Calculated properties

Within DFT (r2SCAN), InAlN2 [Pca21] (on the lattice of GaAlN2) is found to have a mean electron effective mass of 0.27 electron masses.
Within mTASK, GaAl4P5 [I-4m2] (remark: doubtful) is found to have a mean electron effective mass of 0.33 electron masses.
AgH₂OCl [Pmma] (biaxial ε∥ = +1%, (001) plane) was studied in DFT (LDA), where its mean electron effective mass equals 0.35 electron masses.
C₃H₅AuClN [P2₁/m] was studied in rVV10 (remark: doubtful), where its mean electron effective mass equals 2.53 electron masses.
Within hybrid DFT (HSE06), CuCNS [P63mc] (+3.38% shear strain between [0001] and [11-20]) is found to have a mean electron effective mass of 0.79 electron masses.
Within optB88-vdW, HfS₂O₆ [P-3m1] is found to have a mean electron effective mass of 0.82 electron masses.
Within DFT (r2SCAN), Cd₄Te₃Se [P-43m] (biaxial ε∥ = -0.8%, (001) plane) is found to have a mean electron effective mass of 0.09 electron masses.
Within DFT (r2SCAN), Cs₂Rb₂KCuSb₂ [R-3m] is found to have a mean electron effective mass of 0.22 electron masses.
As₂S₂Se [Pnnm] was studied in hybrid DFT (HSE06), where its mean electron effective mass equals 0.08 electron masses.
Experimentally, unstrained CdSe (wurtzite, P63mc) has an electron mass of 0.13 m_e (300 K). wurtzite CdSe [P63mc] (+2.4% uniaxial strain along [1-100]) was studied in optB88-vdW, where its mean electron effective mass equals 0.05 electron masses.
Within r²SCAN+D3(BJ), C₅H₆N₂O₅ [P-1] (biaxial ε∥ = +1.2%, (001) plane) (remark: doubtful) is found to have a mean electron effective mass of 7.03 electron masses.
MgCdZnSe₃ [P6₃mc] (at 1.5 GPa) was studied in DFT (PBEsol), where its mean electron effective mass equals 0.11 electron masses.